Calculated properties

Calculations on Co2AgPd (P2/m, no. 10) with WC (remark: doubtful: it includes the strain energy of another functional's geometry) yield an enthalpy of mixing ΔH_mix from the R-3m end members CoAg and CoPd of 16.05 meV per atom.